With PBEsol, we obtain for half-Heusler ZrPdPb (remark: without LO-TO splitting) a maximum zone-center phonon frequency (no LO-TO splitting) of 188 cm-1.
With PBEsol, we obtain for NaTaF6 in No. 132 (remark: without LO-TO splitting) a maximum zone-center phonon frequency (no LO-TO splitting) of 677 cm-1.
With r²SCAN+rVV10, we obtain for MnC18N5H16O4 in P-1 (+4.5% uniaxial strain along [001]) (remark: without LO-TO splitting) a maximum zone-center phonon frequency (no LO-TO splitting) of 3189 cm-1.
Calculations on Zr8FeCoZn2 in No. 139 with PET-OMat-S (machine-learned potential) (remark: without LO-TO splitting) yield a maximum zone-center phonon frequency (no LO-TO splitting) of 213 cm-1.
With PBEsol, we obtain for Y3Ga5O12 in No. 230 (remark: without LO-TO splitting) a maximum zone-center phonon frequency (no LO-TO splitting) of 727 cm-1.
Calculations on C14H30Cl2N4O8 in No. 1 with PET-MAD-S 1.6+D3(BJ) (machine-learned potential) (remark: doubtful: the cell isn't fully relaxed; without LO-TO splitting) yield a maximum zone-center phonon frequency (no LO-TO splitting) of 3454 cm-1.
Calculations on CuZnScSe3 in No. 8 with MACE-MPA-0 (machine-learned potential) (remark: without LO-TO splitting) yield a maximum zone-center phonon frequency (no LO-TO splitting) of 287 cm-1.
Calculations on Cu3IrCd8 in Pm-3m with PBEsol (remark: without LO-TO splitting) yield a maximum zone-center phonon frequency (no LO-TO splitting) of 179 cm-1.
Calculations on W2CrMo in No. 123 with PBEsol (remark: without LO-TO splitting) yield a maximum zone-center phonon frequency (no LO-TO splitting) of 294 cm-1.
Calculations on NiIr7 in No. 139 with PBEsol (remark: without LO-TO splitting) yield a maximum zone-center phonon frequency (no LO-TO splitting) of 211 cm-1.
With MACE-MPA-0 (machine-learned potential), we obtain for HfNbCSi in No. 160 (remark: without LO-TO splitting) a maximum zone-center phonon frequency (no LO-TO splitting) of 497 cm-1.
Calculations on Sr2SI2 in No. 166 with PBEsol+D3(BJ) (remark: without LO-TO splitting) yield a maximum zone-center phonon frequency (no LO-TO splitting) of 225 cm-1.
With PET-OMat-S (machine-learned potential), we obtain for SrN6 in No. 11 (remark: without LO-TO splitting) a maximum zone-center phonon frequency (no LO-TO splitting) of 2260 cm-1.
With PET-MAD-S 1.6+D3(BJ) (machine-learned potential), we obtain for PN2F5 in No. 71 (remark: without LO-TO splitting) a maximum zone-center phonon frequency (no LO-TO splitting) of 2427 cm-1.
With PBEsol, we obtain for Nb6Mo5Ni in No. 71 (remark: without LO-TO splitting) a maximum zone-center phonon frequency (no LO-TO splitting) of 253 cm-1.
Calculations on Co5Cu in No. 10 with PET-OMat-S (machine-learned potential) (remark: without LO-TO splitting) yield a maximum zone-center phonon frequency (no LO-TO splitting) of 277 cm-1.
Calculations on CoPtCu5 in No. 160 with EAM (force field) (remark: without LO-TO splitting) yield a maximum zone-center phonon frequency (no LO-TO splitting) of 282 cm-1.
With r²SCAN, we obtain for Zr3CuP in Cmcm (remark: without LO-TO splitting) a maximum zone-center phonon frequency (no LO-TO splitting) of 419 cm-1.
Calculations on CrCo2NiN in No. 123 with SevenNet-l3i5 (machine-learned potential) (remark: without LO-TO splitting) yield a maximum zone-center phonon frequency (no LO-TO splitting) of 641 cm-1.
With PBEsol, we obtain for Zr8CoNiGa2 in No. 89 (remark: without LO-TO splitting) a maximum zone-center phonon frequency (no LO-TO splitting) of 237 cm-1.
With MACE-MPA-0 (machine-learned potential), we obtain for Ag2P2O7 in No. 12 (remark: without LO-TO splitting) a maximum zone-center phonon frequency (no LO-TO splitting) of 987 cm-1.
Calculations on Rb2CdTiO4 in No. 82 with PBEsol (remark: without LO-TO splitting) yield a maximum zone-center phonon frequency (no LO-TO splitting) of 756 cm-1.
Calculations on LiAlC4N4 in No. 215 with PBEsol (remark: without LO-TO splitting) yield a maximum zone-center phonon frequency (no LO-TO splitting) of 2271 cm-1.
Calculations on Y2LaScS6 in No. 12 with SevenNet-0 (machine-learned potential) (remark: without LO-TO splitting) yield a maximum zone-center phonon frequency (no LO-TO splitting) of 304 cm-1.
Calculations on C8H6Se2 in No. 14 with HSE06+D3(BJ) (remark: without LO-TO splitting) yield a maximum zone-center phonon frequency (no LO-TO splitting) of 3260 cm-1.
With PBEsol, we obtain for InAl3SbAs3 in P3m1 (remark: without LO-TO splitting) a maximum zone-center phonon frequency (no LO-TO splitting) of 367 cm-1.
With PBEsol, we obtain for LaB2C in R-3m (remark: without LO-TO splitting) a maximum zone-center phonon frequency (no LO-TO splitting) of 1360 cm-1.
Calculations on Ti2FeCu9 in No. 123 with EAM (force field) (remark: without LO-TO splitting) yield a maximum zone-center phonon frequency (no LO-TO splitting) of 291 cm-1.
Calculations on SbAlPAs in No. 8 with MACE-MPA-0 (machine-learned potential) (remark: without LO-TO splitting) yield a maximum zone-center phonon frequency (no LO-TO splitting) of 385 cm-1.
Calculations on PdAu5Ni4 in No. 65 with PBEsol (remark: without LO-TO splitting) yield a maximum zone-center phonon frequency (no LO-TO splitting) of 235 cm-1.
Calculations on elpasolite Cs2NaYBr6 in No. 225 (+1.6% biaxial (001) strain at constant perpendicular cell length) with PBEsol (remark: without LO-TO splitting) yield a maximum zone-center phonon frequency (no LO-TO splitting) of 201 cm-1.
With EAM (force field), we obtain for MgPd4Pt4 in No. 139 (remark: without LO-TO splitting) a maximum zone-center phonon frequency (no LO-TO splitting) of 373 cm-1.